First-principles data

Compound, System, Theory, Remark, "Rh 3d5/2 BE (vs. E_F, one-point calibration to experiment) [eV]", Rh 3d5/2 binding energy shift relative to the substrate peak [eV]
adsorbate-free Rh (111) facet, "surface Rh atom (bonded to 9 Rh, and to Cl of the adsorbate; 0.2 Å above the adsorbate-free surface's top heavy atom; one of 3 alike) beside intact adsorbed InCl3, coverage 1.01 × 10¹⁴ cm⁻²", RPBE ΔSCF on r²SCAN+rVV10 geometries, "its lab check passed, but had no case like this; at best metastable, as a reacted form is lower", 306.97, -0.25